anatase polymorph of TiO2 doped substitutionally with 1 Ca (for Ti) and interstitially with 2 H per 16 formula units, space group C2, fully optimized lattice, most stable atomic arrangement found / DD-PBE0 on r2SCAN+rVV10 geometries (remark: not checked against measurements) / theoretical band gap 3.66 eV
t-phase (P42/nmc) ZrO2 with V dopants on 12.5% and compensating vacancies on 3.12% of the cation sublattice, unstressed, disorder represented by a single Zr27V4O64 quasirandom cell / hybrid DFT (HSE06) (remark: not checked against measurements; the tetragonal cell is distorted, and is tetragonal only on average) / theoretical band gap (counting any defect levels) 3.85 eV
180° (10-10) wall in R3c-structured LiNbO3, X-wall, +2% biaxial strain in the basal plane / r2SCAN+rVV10 (remark: not checked against measurements) / theoretical band gap (of a single domain, on the supercell's k-mesh) 3.98 eV / theoretical band gap (with the walls, on the supercell's k-mesh) 3.13 eV / valence band edge relative to a single domain's 0.19 eV / conduction band edge relative to a single domain's -0.66 eV
zinc-blende-type Al0.67Sc0.33N alloyed with In at a cation fraction of 8.33%, unstressed, disorder represented by a single Al28Sc16In4N48 quasirandom cell / r2SCAN+rVV10 (remark: the same calculation in HSE06 missed its lab check) / theoretical band gap (counting any defect levels) 3.24 eV